DFT results

We ran ωB97X-D3(BJ) on the pre-reactive complex for the protonolysis reaction RuCl₄ + HCOOH → Ru(HCOO)Cl₃ + HCl in the gas phase (spin singlet) and found that its r_Ru–Cl (bond cleaved in the reaction) is 2.20 Å, its bond order (Mayer) of the Ru–Cl bond broken on going from reactants to products is 0.98, its r_H–O (bond cleaved in the reaction) is 0.98 Å, its bond order (Mayer) of the H–O bond broken on going from reactants to products is 0.90, its Ru-O internuclear distance for the bond formed in going from reactants to products is 2.22 Å and its Mayer bond order (MBO) of the Ru–O bond created during the reaction is 0.28.